the solution equilibrium [In(C2H8N2)2(H2O)2]^3+ + C2H8N2 <=> [In(C2H8N2)3]^3+ + 2 H2O with water as the solvent (ligand, in any protonation state: ethylenediamine) was studied in ωB97M-V/SMD//B3LYP-D4 with 12 explicit outer waters (remark: this method missed its lab check; the method's mean absolute error on like measurements is 2.5 log units; a structure keeps a stray imaginary mode), where its log10 of the binding constant at 25 °C equals 6.0 and its standard Gibbs energy of reaction at 25 °C equals -34.2 kJ/mol.

Within PBE0-D3(BJ)/SMD//B3LYP-D4 with 12 explicit outer waters, the aqueous equilibrium [Cr(NO3)(H2O)5]²⁺ + NO3⁻ ⇌ [Cr(NO3)2(H2O)4]⁺ + H2O (ligand, in any protonation state: nitrate) (remark: the same calculation in ωB97M-V/SMD missed its lab check; the method's mean absolute error on like measurements is 3.3 log units) is found to have a log10 of the binding constant at 25 °C of 2.8.

Within LC-ωPBE-D3(BJ)/SMD//B3LYP-D4 with no outer waters, [Rh(H2O)6]^3+ + C2H2N3^- <=> [Rh(C2H3N3)(OH)(H2O)4]^2+ + H2O (aqueous) (ligand, in any protonation state: 1,2,4-triazole) (remark: the same calculation in ωB97M-V/SMD missed its lab check; the method's mean absolute error on like measurements is 10.4 log units) is found to have a log10 of the binding constant at 25 °C of 30.2.

the aqueous 1:1 reaction of [Mn(H2O)6]³⁺ with the HPO4²⁻ anion yielding [Mn(H2PO4)(OH)(H2O)4]⁺ plus H2O (ligand, in any protonation state: phosphate) was studied in ωB97M-V/SMD//B3LYP-D4 with no outer waters (remark: this method missed its lab check; the method's mean absolute error on like measurements is 9.3 log units), where its log10 of the binding constant at 25 °C equals 34.0 and its standard Gibbs energy of reaction at 25 °C equals -194.2 kJ/mol.